Calculated properties

NiCu2In (#123), cadmium at the indium position (Cd(In)), 1-in-8 replacement; optB88-vdW; density of states within about 0.4 eV of the Fermi energy: 0.437 states/eV per atom
Mn3Ge (#194), gallium at the germanium position (Ga(Ge)), 25% Ga doping; DFT (LDA) (remark: doubtful); density of states within about 0.4 eV of the Fermi energy: 1.112 states/eV per atom; spin polarization near the Fermi level: 0.47 %; total magnetic moment per cell: 0.304 μ_B; largest local magnetic moment (spin contribution): 1.495 μ_B
Y2Ir3Ga (R-3m), neutral Y vacancy, 24-atom cell; r2SCAN-L (remark: doubtful: the average over energy may be far from the value at the Fermi level itself, and can even change the other way); density of states within about 0.4 eV of the Fermi energy: 0.658 states/eV per atom
La4Bi2AsN2 (C2/m), Sb substituting for Bi, 1 in 6; HISS; density of states within about 0.4 eV of the Fermi energy: 0.249 states/eV per atom
MgAu6 (#123), neutral magnesium vacancy (V(Mg)), simulation box of 28 atoms; DFT (PBEsol); density of states within about 0.4 eV of the Fermi energy: 0.263 states/eV per atom
Sr5Ga5Bi (#187), neutral strontium vacancy (V(Sr)) (5-fold site), simulation box of 33 atoms; SG4; density of states within about 0.4 eV of the Fermi energy: 0.367 states/eV per atom
Au8CuIn2 (Immm); DFT (PBEsol); density of states within about 0.4 eV of the Fermi energy: 0.316 states/eV per atom
Y3NpH8 (Pm-3m); DFT (r2SCAN) (remark: not the ground state; doubtful: the cells may be in different spin or electronic states, so their differences needn't come from the stated change); density of states within about 0.4 eV of the Fermi energy: 0.362 states/eV per atom; spin polarization near the Fermi level: 36.22 %; largest local magnetic moment (spin contribution): 3.028 μ_B; enthalpy of mixing ΔH_mix from the Fm-3m end members NpH2 and YH2: -4.046 meV atom⁻¹